- *SiN(CH3)2 → *N(CH3)2 + *Si over Mo(321): harmonic transition-state theory on RPBE//rev-vdW-DF2 log10 kf(200 °C) in s⁻¹ 9.2, log10 kf(300 °C) in s⁻¹ 9.9, log10 kf(400 °C) in s⁻¹ 10.4, log10 of the reverse rate constant in s⁻¹ at 300 °C, per site at unit coverages 1.8